Relaxed structures from a DFT study of a free-standing 1.14 nm thick (001) film of TaP (I41md); 8 atomic layers, unlike faces with the top one Ta-terminated, with 9 Cl atoms/nm² adsorbed in an ordered layer on the top face

They can include metastable forms, forms that only their symmetry keeps from distorting, and reference structures, such as a clean host or a free molecule. Many lattices were held, and may come from another functional.

A film (1 Cl, 4 P and 4 Ta atoms), relaxed in PBEsol:
9
Lattice="3.3248 0 0 0 3.3248 0 0 0 24.5" pbc="T T F"
P 1.674 0.01 7.532
Ta 0.011 1.673 8.463
P 0.012 0.011 10.356
Ta 1.675 1.673 11.301
P 0.012 1.674 13.186
Ta 1.675 0.012 14.115
P 1.678 1.675 16.013
Ta 0.017 0.011 16.908
Cl 0.031 3.295 19.171

A film (1 Cl, 4 P and 4 Ta atoms), relaxed in PBEsol:
9
Lattice="3.3248 0 0 0 3.3248 0 0 0 24.5" pbc="T T F"
P 1.674 0.008 7.497
Ta 0.012 1.67 8.428
P 0.012 0.008 10.321
Ta 1.674 1.67 11.264
P 0.012 1.67 13.149
Ta 1.674 0.008 14.095
P 1.674 1.67 15.965
Ta 0.012 0.008 16.904
Cl 0.012 1.67 18.76

A film (1 Cl, 4 P and 4 Ta atoms), relaxed in r2SCAN:
9
Lattice="3.3248 0 0 0 3.3248 0 0 0 24.5" pbc="T T F"
P 1.674 0.008 7.405
Ta 0.012 1.67 8.369
P 0.012 0.008 10.28
Ta 1.674 1.67 11.248
P 0.012 1.67 13.152
Ta 1.674 0.008 14.123
P 1.674 1.67 16.005
Ta 0.012 0.008 16.959
Cl 0.012 1.67 18.844

A film (1 Cl, 4 P and 4 Ta atoms), relaxed in PBEsol:
9
Lattice="3.3248 0 0 0 3.3248 0 0 0 24.5" pbc="T T F"
P 1.678 0.01 7.484
Ta 0.016 1.672 8.419
P 0.016 0.01 10.314
Ta 1.678 1.672 11.262
P 0.016 1.672 13.145
Ta 1.678 0.01 14.082
P 1.678 1.672 15.97
Ta 0.016 0.01 16.934
Cl 1.678 0.01 18.775

A film (1 Cl, 4 P and 4 Ta atoms), relaxed in r2SCAN:
9
Lattice="3.3248 0 0 0 3.3248 0 0 0 24.5" pbc="T T F"
P 1.678 0.01 7.396
Ta 0.016 1.672 8.363
P 0.016 0.01 10.274
Ta 1.678 1.672 11.246
P 0.016 1.672 13.147
Ta 1.678 0.01 14.105
P 1.678 1.672 16.011
Ta 0.016 0.01 16.987
Cl 1.678 0.01 18.855

A film (1 Cl, 4 P and 4 Ta atoms, net moment 0.6 μB), relaxed in r2SCAN:
9
Lattice="3.3248 0 0 0 3.3248 0 0 0 24.5" pbc="T T F"
P 1.678 0.01 7.397
Ta 0.016 1.672 8.363
P 0.016 0.01 10.275
Ta 1.678 1.672 11.245
P 0.016 1.672 13.147
Ta 1.678 0.01 14.104
P 1.678 1.672 16.014
Ta 0.016 0.01 16.984
Cl 1.678 0.01 18.857
